Simulation summary

PET-MAD-S 1.6 (machine-learned potential) run on HfTe2, 2D slab finished: average two-dimensional elastic modulus E_2D = 46.09 N/m
PET-OMAD-S (machine-learned potential) run on GaTe, sheet finished: average two-dimensional elastic modulus E_2D = 54.48 N/m
PET-OMat-S (machine-learned potential) run on TiSSe, 2D slab finished: average two-dimensional elastic modulus E_2D = 57.76 N/m
Stillinger-Weber (force field) run on MoTe2, sheet finished: average two-dimensional elastic modulus E_2D = 80.39 N/m
PBE run on GeSc2Te4, 2D slab finished: average two-dimensional elastic modulus E_2D = 83.29 N/m
GFN1-xTB (tight binding) run on ZrSSe, 2D slab finished: average two-dimensional elastic modulus E_2D = 45.14 N/m
SevenNet-0 (machine-learned potential) run on InS, 2D slab finished: average two-dimensional elastic modulus E_2D = 48.59 N/m
PBEsol run on P, 2D slab finished: average two-dimensional elastic modulus E_2D = 80.73 N/m
LDA run on WSSe, sheet finished: average two-dimensional elastic modulus E_2D = 138.7 N/m
PET-OMAD-S (machine-learned potential) run on BN, 2D slab finished: average two-dimensional elastic modulus E_2D = 260.9 N/m
PET-OMat-S (machine-learned potential) run on NbTe2, 2D slab finished: average two-dimensional elastic modulus E_2D = 28.96 N/m
PBEsol run on LaOCl, 2D slab finished: average two-dimensional elastic modulus E_2D = 93.52 N/m